| crystal | space group | case | method | volume per atom [Å³/atom] |
|---|---|---|---|---|
| YAgSeS | No. 156 | 3 + 3 superlattice | PET-OMAD-S (machine-learned potential) | 24 |
| Sc₂CAs | No. 194 | - | rev-vdW-DF2 | 16 |
| Co₂PtPdSi₂ | No. 99 | - | vdW-DF-cx | 13 |
| LiRh₂Al | No. 225 | - | OFR2 | 13 |
| SrLaPd₂As₂ | No. 12 | - | BEEF-vdW | 24 |
| Zr₂AlSiGe | No. 44 | - | DFT (r2SCAN) | 18 |
| CaCo2SiP | I4mm | - | BEEF-vdW | 14 |
| HfZr₄TiN₆ | No. 99 | - | DFT-PBEsol | 11 |
| Al₃PAs₂ | No. 119 | -1% biaxial strain in the (001) plane | TPSS | 22 |
| Ba₂AuSb | No. 166 | - | DFT (r2SCAN) | 35 |
| NiAuBi₂ | No. 164 | - | DFT (LDA) | 21 |
| Ba₄CuAu | No. 10 | - | r2SCAN+rVV10 | 40 |
| AgCuAl₆ | No. 123 | - | DFT-PBEsol | 16 |
| CuAl₃Sb₂Te₂ | No. 115 | - | DFT (r2SCAN) | 28 |
| HgZnSSe | No. 156 | +1% biaxial strain in the (0001) plane | Stillinger-Weber (force field) | 24 |
| YNiCu | No. 187 | - | MACE-MPA-0 (machine-learned potential) | 18 |